DFT results

When a C atom (in CO; bonded to O, and to 4 W of the surface) of reacted tricarbonyl(1,3-cyclohexadiene)ruthenium (split into C8H8O2Ru (on W) and CO (on W)) on clean W(110) (at a coverage of 0.88/nm²) is calculated with PBEsol ΔSCF on r2SCAN+rVV10 geometries (remark: its lab check passed, but had no case like this; other products may be lower), the core-level C 1s binding energy (from the Fermi level, calibrated to one measured line) is 284.97 eV. When a C atom (in C2H3O2; bonded to 2 O and C) of reacted acetic acid (split into C2H3O2 (on Hf) and H (on N)) on monoclinic HfO2(001) after amination, with bridge-bonded NH2 at 3.8 nm⁻² and bridge-bonded OH at 3.8 nm⁻² (at a coverage of 0.95/nm²) is calculated with r2SCAN ΔSCF on r2SCAN+rVV10 geometries (remark: its lab check passed, but had no case like this; the surface is metastable, as it has a lower form; other products may be lower; less sure, as electrons probably drifted into a level that the hole pulls down), the core-level C 1s binding energy (from the vacuum level of the adsorbate-free surface, calibrated to one measured line) is 293.16 eV. We ran PBEsol ΔSCF on r2SCAN+rVV10 geometries on a C atom (in CH3AlCl; bonded to 3 H and Al) of reacted AlMe2Cl (split into CH3AlCl (on Al and N) and CH3 (on Al)) on clean AlN(10-10) slab (at a coverage of 1.08/nm²) (remark: its lab check passed, but had no case like this; other products may be lower) and found that its core-level C 1s binding energy (from the vacuum level of the adsorbate-free surface, calibrated to one measured line) is 288.48 eV. We ran PBEsol ΔSCF on r2SCAN+rVV10 geometries on a C atom (in C2F3O2; bonded to 3 F and C) of reacted CF3COOH (split into C2F3O2 (on Al) and H (on O)) on amorphous Al2O3 with 7.2 OH per nm² (coverage 0.90 per nm²) (remark: its lab check passed, but had no case like this; one small patch, and a learned potential made the glass; the surface is metastable, as it has a lower form; other products may be lower) and found that its core-level C 1s binding energy (from the vacuum level of the adsorbate-free surface, calibrated to one measured line) is 297.50 eV.